Computed values

Measurements on TiB (Pnma) find a formation enthalpy of -160.25 kJ/mol (298 K). With MACE-MPA-0 (machine-learned potential), we obtain for TiB (space group Pnma) an enthalpy of formation of -0.85 eV/atom.

Calculations on CoMnTi2W4 (space group P2_1/m) (2 + 2 superlattice) with vdW-DF2 (remark: doubtful: it includes the strain energy of another functional's geometry) yield an enthalpy of formation of -0.03 eV/atom.

Calculations on CHf3NZr3 (space group P312) (2 + 2 superlattice) with PBEsol yield a density of states within about 0.4 eV of the Fermi energy of 0.776 states/eV per atom.

With PET-OMat-S (machine-learned potential), we obtain for Pt3Rb2Se4 (space group Fmmm) a Debye temperature from elastic constants of 96.67 K.